PBEsol (partly with r2SCAN force constants) + T-matrix and Boltzmann transport predicts that the C vacancy in 4H-silicon carbide in No. 186 (4H polytype, hexagonal (h) C site, charge +2, no free-carrier scattering, 1e20 defects/cm³, averaged over directions) (remark: the same calculation in r2SCAN missed its lab check on dopants that give free carriers; the defect's scattering is probably a little low; from a small supercell, whose images affect the defect strongly; a lower structure may have been missed; this charge state may not be the stable one) has a suppression of the phonon thermal conductivity at 300 K of 60 % and an extra thermal resistivity at T = 300 K of 3.5 m K/kW.